Computed values

an O vacancy with added H near the interface of amorphous SiO2 on amorphous InGaZnO4 (model 2), 1.7 Å into the amorphous SiO2 from interface 1 | HISS (remark: one site in one model; includes a wider rearrangement of the stack; the passivant doesn't stay bonded at the defect; an unsure charge correction; not checked against measurements) | passivation reaction energy (negative if exothermic) exchanging atoms with H2 molecules (Fermi level at mid-gap of amorphous InGaZnO4): -2.29 eV